First-principles data

| crystal | space group | system | method | result | expt. |
|---|---|---|---|---|---|
| Co2In3 | P-3m1, No. 164 | - | DFT-r2SCAN | volumetric mass density 8.584 g/cc; mean nearest-neighbor separation 2.635 Å; a-axis length 4.406 Å; c lattice constant 5.320 Å; mean first-shell distance at the In site 2.862 Å | - |
| C15 uranium dialuminide | - | ε_[001] = +2.4%, uniaxial | DFT-PBEsol | volumetric mass density 8.632 g/cc; mean nearest-neighbor separation 2.841 Å; smallest first-neighbour distance of aluminum 2.684 Å; maximum first-shell Al–neighbour separation r_max 2.721 Å; mean ε_trans -0.283 % | unstrained UAl2 (Fd-3m): density 8.1 g/cm³ (293 K) |